Simulation summary

When TeSe in P4/mmm is calculated with PET-OMAD-S (machine-learned potential), the B0 is 65 GPa.